{"compound": "(B_Si + H) near the a-SiO2/a-InGaZnO4 interface (model 2)", "system": "in the amorphous SiO2, 3.0 Å away from interface 1", "method": "hybrid DFT (HSE06)", "remark": "one site in one model; includes a wider rearrangement of the stack; not checked against measurements", "H binding energy with E_F at midgap of a-InGaZnO4 (free-atom reference, positive = bound) [eV]": 5.03, "E_b(H) at E_F = E_C of a-InGaZnO4 (vs. free H atom, E_b > 0 means bound) [eV]": 3.71}
{"compound": "Si dangling bond (backed by three O) with added H near the interface of SiO2 on Si(111)", "system": "in the amorphous SiO2, 4.8 Å away from interface 2", "method": "hybrid DFT (HSE06)", "remark": "one site in one model; a lower structure may be missing; this method missed its lab check", "binding energy of H relative to a free H atom (positive if bound), charge state 0 before and after binding [eV]": 4.27, "dissociation energy to release a free H atom with the Fermi level at the VBM of Si (positive if bound) [eV]": 4.26, "E_bind (isolated H atom reference, E_F = E_V + E_g/2 of Si, > 0 if bound) [eV]": 4.27, "binding energy relative to an isolated H atom with the Fermi level at the Si conduction band minimum (positive = bound) [eV]": 4.27}
{"compound": "V_O–H complex near the a-Al2O3/bixbyite In2O3(001) interface", "system": "in the amorphous Al2O3, 5.2 Å away from interface 1", "method": "HISS", "remark": "one site in one model; the defect moves or rebonds away from this site; the passivant doesn't stay bonded at the defect; includes a wider rearrangement of the stack; not checked against measurements", "BE w.r.t. free H atom (positive = bound, E_F at bixbyite In2O3 CB edge) [eV]": 4.88}
{"compound": "In-site Ge with added H close to the a-HfO2/a-In3GaZn2O8 interface", "system": "in the amorphous In3GaZn2O8, 3.3 Å away from interface 1", "method": "hybrid DFT (HSE06)", "remark": "one site in one model; not checked against measurements", "binding energy of H relative to a free H atom (positive if bound), charge state +1 before and after binding [eV]": 1.65}
{"compound": "a Si dangling bond (backed by three C) with added H near the interface of SiO2 on 4H-SiC(1-100)", "system": "0.4 Å into the 4H-SiC from interface 2", "method": "hybrid DFT (HSE06)", "remark": "one site in one model; a nearby site is lower; a lower state of another sort isn't counted; a lower structure may be missing; this method missed its lab check", "binding energy of H relative to a free H atom (positive if bound), charge state 0 before and after binding [eV]": 3.77}
{"compound": "O vacancy with added H near the amorphous Al2O3/amorphous In3GaZn2O8 interface", "system": "in the amorphous Al2O3, 5.2 Å away from interface 1", "method": "DFT (r2SCAN)", "remark": "one site in one model; a nearby site is lower; a lower state of another sort isn't counted; a lower structure may be missing; the passivant doesn't stay bonded at the defect; includes a wider rearrangement of the stack; not checked against measurements", "binding energy E_b referenced to an isolated H atom, positive for a bound state, for the Fermi level at the valence band maximum of amorphous In3GaZn2O8 [eV]": 4.98, "H binding energy with E_F at midgap of a-In3GaZn2O8 (free-atom reference, positive = bound) [eV]": 4.39, "E_b(H) at E_F = E_C of a-In3GaZn2O8 (vs. free H atom, E_b > 0 means bound) [eV]": 3.80}
{"compound": "Ga-site W with added H close to the a-Al2O3/a-InGaZnO4 interface", "system": "in the amorphous InGaZnO4, 6.7 Å away from interface 1", "method": "HISS", "remark": "one site in one model; includes a wider rearrangement of the stack; not checked against measurements", "binding energy E_b referenced to an isolated H atom, positive for a bound state, for the Fermi level at the valence band maximum of amorphous InGaZnO4 [eV]": 5.90, "H binding energy with E_F at midgap of a-InGaZnO4 (free-atom reference, positive = bound) [eV]": 4.13, "E_b(H) at E_F = E_C of a-InGaZnO4 (vs. free H atom, E_b > 0 means bound) [eV]": 2.35}
{"compound": "O vacancy with added H near the amorphous Al2O3/amorphous InGa3Zn2O8 interface", "system": "in the amorphous Al2O3, 0.4 Å away from interface 2", "method": "HISS", "remark": "one site in one model; includes a wider rearrangement of the stack; not checked against measurements", "binding energy of H relative to a free H atom (positive if bound), charge state +1 before and after binding [eV]": 4.48}